crystal  space group  system  functional  remark  minimum Ca–O interatomic distance in charge state -2 [Å]  displacement of Ca from the lattice site in charge state -2 [Å]
ordered Hf₀.₅Zr₀.₅O₂  P1̄  Ca on the Hf site (CaHf), ordered alloy  DD-RSH-CAM  this charge state isn't settled  2.20  0.06